Compound & Symmetry & Functional & Volume [Å³/atom] \\
\hline
B2 Ta3 & P4/mbm & GGA-PBEsol & 12.4 \\